Nb_4 cluster on the clean TaC(100) surface, adsorption only, no surface reaction / r2SCAN+rVV10 (remark: this method missed its lab check; the program warned about an electronic state) / ΔE(upright or heaped − flat-lying) 3.24 eV
HfO₂(-111) (monoclinic, hydroxylated, 2.3 terminal OH nm⁻² + 2.3 bridging OH nm⁻²), Hf atom (in C8H18HfO2; bonded to 2 O, and to 3 O of the surface) of the adsorbed product of the step O-H* + O-Hf(OtBu)3* → (O)2Hf(OtBu)2* + tBuOH (earlier: Hf(OtBu)4 binds at O-H and loses OtBu as tBuOH), coverage 0.76 × 10¹⁴ cm⁻² / PBEsol ΔSCF on r2SCAN+rVV10 geometries (remark: its lab check passed, but had no case like this; its calibration, in a metal, may not carry over; the product may have lower forms; less sure for a transition metal in a compound) / Hf 4f7/2 binding energy (referenced to the vacuum level of the adsorbate-free surface, calibrated to one measured line) 20.66 eV
amorphous mixed oxide of indium, gallium and zinc in the atomic proportions 1:2:1, 36 Ga atoms, pristine, quenched model 5 / DFT (r2SCAN) (remark: such values missed their lab check; a learned potential made the glass) / mean absolute ⁷¹Ga quadrupolar coupling constant C_Q over all sites 17.1 MHz / mean absolute ⁷¹Ga quadrupolar coupling constant C_Q over the 27 sites coordinated by 4 O atoms 17.8 MHz / mean absolute ⁷¹Ga quadrupolar coupling constant C_Q over the 9 sites coordinated by 5 O atoms 15.1 MHz
monoclinic ZrO₂ [P2₁/c, monoclinic], Nᵢ center, total magnetic moment 0 μB for q = +1 and 1 μB for q = 0, metastable configuration at q = +1 / hybrid DFT (HSE06) (remark: a lower electronic state was found; one charge is never the lowest (negative U); the carrier changes its orbital on the way; one vibration describes it poorly; from an extrapolated curve; such barriers missed their lab check, and real ones can be far lower) / classical barrier to electron trapping by the defect in charge state +1, from configuration-coordinate curves 0.36 eV
ZrSiO₄ [I4₁/amd, tetragonal], Hᵢ-v_Zr complex, charge -1, C1 symmetry, atom: the defect's O, with 1 O, 1 Si and 1 Zr as neighbours / DFT (r2SCAN) / highest single-atom vibrational wavenumber with all other atoms frozen 691 cm-1 / Einstein wavenumber along the intermediate principal axis (all other atoms fixed) 609 cm-1 / lowest principal Einstein frequency of the atom with the rest of the lattice held fixed 319 cm-1
amorphous Hf₀.₅Zr₀.₅O₂/amorphous SiO₂ heterostructure, Zr atom (bonded to 6 O at 2.03 to 2.49 Å; 3.9 Å from the defect's centre; 6.0 Å into the amorphous Hf0.5Zr0.5O2 from the interface) at interstitial H (charge +2; spin moment 1 μB; 5.0 Å into the amorphous Hf0.5Zr0.5O2 from the interface) in a stack / hybrid DFT (HSE06) (remark: one small model of the interface) / IAO-derived net atomic charge q(Zr) in the ground state 1.64 e
CuAu-type InGaAs₂, Sb_Ga center, alloy with ordered site occupancies, energetically preferred defect structure taken separately for each charge / DD-r2SCAN (remark: not checked against measurements) / (2+/+) level relative to the valence band maximum 0.44 eV / dε(+2/+1)/dP, referenced to the VBM 10 meV/GPa / pressure coefficient of the (+2/+1) transition level relative to the conduction band, as depth below the CBM 89 meV/GPa
a-Y₂Si₂O₇, one H2 molecule, at one cell's bottleneck, in a ring of 3 Y, 2 Si and 5 O atoms, centred 1.8 Å from the nearest atom of the undisturbed glass, closest contact H to O 1.93 Å / r2SCAN+rVV10 (remark: a learned potential made the glass; bonds of the glass change) / hop length 4.3 Å / maximum host-atom displacement between the endpoints of the migration step 0.3 Å / ΔE‡ for that one hop from the shallower to the deeper site (coarser settings) 0.26 eV / single-hop migration barrier from the deeper site (coarser settings) 1.53 eV
α-cristobalite SiO2(101) with 4.9 single silanols per nm², band of the Si-O stretch of O bonded to Si and Zn (one mode per cell) at the reacting site after the step Zn-O-H* + Hf(NMe2)4 → Zn-O-Hf(NMe2)3* + HNMe2 (earlier: ZnMe2 binds at O-H and loses Me as CH4, then H2O replaces the grafted group's Me with OH, releasing CH4), 1.6 nm² cell / r2SCAN+rVV10 (remark: such values missed their lab check in r2SCAN+rVV10; the product may have lower forms) / harm. freq. 1090 cm-1 / harmonic wavenumber with deuterium substituted for hydrogen 1088 cm-1
amorphous In-Ga-Zn oxide (In:Ga:Zn = 2:3:1), O atom (neighbours Zn at 1.96 Å (which has 4 O), Ga at 2.03 Å (5 O), In at 2.11 Å (6 O), In at 2.33 Å (6 O)), defect-free, quenched sample 6 / LAK ΔSCF on r2SCAN geometries (remark: not checked against measurements; a learned potential made the glass) / XPS chemical shift ΔE_b of the O 1s level relative to its mean in the defect-free film 0.08 eV
reaction Pt(MeCp)(CH3)2* → Pt(MeCp)(CH3)* + CH3* on Si-terminated PtSi(011) (axes b < a < c) / rev-vdW-DF2 / absolute value of the transition-state imaginary frequency, frozen slab 213 cm-1 / net QTAIM charge on the adsorbate in the transition state -1.42 e
reaction Zr(cyclo[C(CH2)CHCHCHCH])(CH3O)(MeCp)(CH3)* → Zr(CH3O)(MeCp)(CH3)* + cyclo[C(CH2)CHCHCHCH]* on Al-terminated D023-ZrAl3(110) / RPBE//rev-vdW-DF2 (remark: this method puts whole depositions too far uphill) / energy change of the surface reaction, each species adsorbed on its own -0.28 eV
perovskite BaTiO₃ with 1 Ba replaced by La and 1 Ti by Sc in a supercell of 8 formula units, single stress-free SQS cell, R3m / r2SCAN+rVV10 (remark: not checked against measurements) / average Sc–ligand bond length 2.094 Å / shortest Sc–X bond (X = any bonded atom) 2.080 Å / Sc effective coordination number 6 / largest Sc displacement magnitude u_max from ideal positions 0.07 Å / largest O displacement magnitude u_max from ideal positions 0.13 Å
amorphous mixed oxide of indium, gallium and zinc in the atomic proportions 3:1:2, O atom (bonded to 3 In and 1 Zn; 2.38 Å from the defect) at an O vacancy (charge 0; the missing O was bonded to 2 In, 1 Ga and 1 Zn; nearest metals In at 1.7 Å, Ga at 1.8 Å, In at 2.7 Å, Zn at 2.7 Å and Ga at 3.6 Å) / DFT (r2SCAN) (remark: not checked against measurements; a learned potential made the glass; with the core hole its sign may differ) / initial-state O 1s core-level shift (CLS) from the mean O binding energy in the defect-free film -0.24 eV / initial-state O 1s core-level binding energy shift relative to the same atom in the defect-free structure -0.03 eV
amorphous indium gallium oxide with an atomic In:Ga ratio of 1:2, O atom (bonded to 3 Ga; 2.69 Å from the defect) at an O vacancy holding one H (charge -1; as H on metal; the missing O was bonded to 3 Ga; nearest metals Ga at 1.6 Å, In at 2.2 Å, Ga at 2.3 Å, Ga at 2.9 Å and Ga at 3.4 Å) / DFT (r2SCAN) (remark: not checked against measurements; a learned potential made the glass; metals trap two of the electrons, and in HSE06 such forms are almost never as stable as charge +1; without the cell's charged background, about 0.2 eV higher per unit of positive charge; with the core hole its sign may differ) / initial-state O 1s core-level shift (CLS) from the mean O binding energy in the defect-free film 0.37 eV / initial-state O 1s core-level binding energy shift relative to the same atom in the defect-free structure -0.02 eV
fcc Co, Cd_Co center / RPBE (remark: this method missed its lab check) / isotropic elastic dipole (positive for lattice expansion) 10.6 eV
AlN, Tc_Al center, total magnetic moment 0 μB for q = 0 and 1 μB for q = -1, metastable configuration at q = -1 / HISS + one-dimensional multiphonon theory with HSE06 coupling (remark: from an extrapolated curve; such values missed their lab check badly, and real capture can be far faster) / direct NMP electron capture cross section, 300 K, charge state 0 1.6e-19 cm²
gaseous TiClI, name: chloroiodotitanium / G0W0@ωB97X-D3(BJ)//ωB97X-D3(BJ) (remark: not checked against measurements) / IE of occupied level 7, numbered from the top with degenerate levels merged 12.9 eV / IE of occupied level 8, numbered from the top with degenerate levels merged 13.1 eV / IE of occupied level 9, numbered from the top with degenerate levels merged 20.7 eV / IE of occupied level 10, numbered from the top with degenerate levels merged 24.2 eV
cyclo[C(CH₃)(O)CHCHCHCH]* → (MeCp)* + O* on the Pt(111) surface / optB88-vdW//rev-vdW-DF2 (remark: not checked against measurements) / energy change of the surface reaction, each species adsorbed on its own -0.13 eV
monoclinic Ga₂O₃, Be_Ga center, charge +1, spin 1, on the Ga site with 4 O at a mean 1.84 Å, about C1 symmetry, nucleus: Be with 4 O at 1.59 to 1.79 Å, part of the defect, 1.79 Å from the atom with the most spin / hybrid DFT (HSE06) (remark: a lower, rearranged state exists) / isotropic hyperfine coupling constant for ⁹Be 3.07 MHz / ⁹Be dipolar HFC constant A_dip (A∥ = A_iso + 2A_dip) 0.63 MHz / C_Q(⁹Be) -0.96 MHz / quadrupolar asymmetry parameter η_Q 0.81 / net spin within the atom's Voronoi cell -0.014 electrons / s-projected spin magnetization within the atom's PAW sphere -0.005 electrons
reaction Cu(iPr-amd)* + H* → Cu* + HiPr-amd* on Al/Cu-terminated η2-CuAl(001) (axes b < c < a), HiPr-amd: N,N'-diisopropylacetamidine, iPr-amd: N,N'-diisopropylacetamidinate / harmonic transition-state theory on rev-vdW-DF2 (remark: this method missed its lab check on barriers) / log10 of the site-normalized forward rate constant in s⁻¹ at unit coverages, 200 °C -1.3 / log10 of the site-normalized forward rate constant in s⁻¹ at unit coverages, 300 °C 1.2 / log10 of the site-normalized forward rate constant in s⁻¹ at unit coverages, 400 °C 2.9 / base-10 logarithm of the per-site reverse rate constant in s⁻¹ at 300 °C and unit coverages 5.0
AlAs (110) surface, otherwise clean, reaction Cl* → Cl(g) (desorption of a radical) at a surface Al atom, adjacent to a bare arsenic site, in-plane cell area 1.36 nm² / r2SCAN+rVV10 (remark: not checked against measurements) / calculated desorption energy 3.18 eV
hydroxylated wurtzite ZnO(0001) (5.6 bridging OH/nm²), surface Zn atom (bonded to 3 O, and to N of the adsorbate; 1.3 Å below the adsorbate-free surface's top heavy atom; one of 3 alike) beside the adsorbed product of the step OH* + N2H4 → NHNH2* + H2O, coverage 0.92 × 10¹⁴ cm⁻² / HSE06 ΔSCF on r2SCAN+rVV10 geometries (remark: the slab has an unscreened polarization field; the slab's own field lowers the top's lines by roughly 0.2 eV against the substrate's; the product may have lower forms) / Zn 2p3/2 CLS relative to the substrate component 0.21 eV
amorphous indium gallium oxide with an atomic In:Ga ratio of 3:1, 13 non-hydroxyl O atoms (those within 4 Å of the defect) at interstitial H (charge +1; as a hydroxyl; nearest metals In at 2.6 Å, Ga at 2.6 Å, Ga at 2.7 Å, In at 2.9 Å and In at 2.9 Å) / DFT (r2SCAN) (remark: not checked against measurements; a learned potential made the glass; without the cell's charged background, about 0.2 eV higher per unit of positive charge) / mean initial-state ΔE_B(O 1s) relative to the same atoms with no defect 0.17 eV